Calculations on monoclinic (P21/c) HfO2 where Gd occupies 12.5% of the cation sites and F occupies 6.25% of the anion sites (zero stress, one Hf28Gd4O60F4 special quasirandom structure (SQS)) with r2SCAN+rVV10 yield an effective coordination number of Gd of 6.8, a mean bond length of Gd of 2.278 Å, an effective coordination number of Hf of 6.7, a mean bond length of Hf of 2.129 Å, an effective coordination number of O of 3.4 and a mean bond length of O of 2.139 Å.